Simulation summary

At the r2SCAN+rVV10 level, CsPtHCl6 (P1) shows an electron density of states mass of 2.2 m_e, an effective density of conduction states at 300 K of 8.3e+19 per cm³, a distance to the next conduction band of 0.45 eV, a hole mass of 3.4 m_e, a hole density of states mass of 6.6 m_e and an effective density of valence states at 300 K of 4.2e+20 per cm³.